We ran hybrid DFT (HSE06) on hydrogen interstitial close to the amorphous HfO2/amorphous InGaZnO4 interface (5.8 Å into the amorphous InGaZnO4 from interface 2, bonded to 1 O at charge +1, bonded to 1 O at charge -1) (remark: one site in one model) and found that its net spin moment (charge state +1) is 0.00 μB, its length of the H atom's shortest bond, to O (charge state +1) is 0.974 Å and its intrinsic atomic orbital (IAO) charge of the H atom (charge state +1) is 0.37 e.